Computed values

We ran HSE06 at r2SCAN's lattice on a H–N defect pair (H_i–N_O) in baddeleyite-type HfO2 (charge +2, at a 3-fold site of O, C1 symmetry, local vibrational mode: the highest of 3, mainly a stretch of N-H) and found that its harmonic vibrational wavenumber is 3451 cm^-1. When the band of the antisymmetric deformation of CH3 bonded to N (4 modes per cell) at the reacting site after the step Ge-H* + SiMe3(NMe2) → Ge-NMe2* + SiHMe3 on Ge(100)-(2×1)-H phase with all dimers doubly occupied as H–Ge–Ge–H (slab model with a cell area of 1.3 nm²) is calculated with PBEsol (remark: the product may have lower forms), the harmonic freq. (intensity-weighted avg.) is 1406 cm^-1.